According to r²SCAN+rVV10, the band of the antisymmetric C-H stretch of CH3 bonded to Ge (2 modes per cell) at the reacting site after the step SiH3CH3(g) → SiH3* + CH3* (at the two atoms of one dimer (bare Ge and bare Ge)) on otherwise H-terminated Si(001)-2×1 (cell area 2.4 nm²) (remark: the product may have lower forms) has an average length of the stretching bonds of 1.091 Å and a k_∥ (Cartesian, interatomic, along the bond) of 30.9 eV/Å².
At the DFT-PBEsol level, the band of the O-H stretch of weakly hydrogen-bonded OH bonded to Si (one mode per cell) at the reacting site after the step O-H* + SiH2I2 → O-SiH2I* + HI on amorphous SiO2 with 4.1 OH/nm² (cell area 1.5 nm²) (remark: one small patch, and a learned potential made the glass; the product may have lower forms) shows an average length of the stretching bonds of 0.986 Å.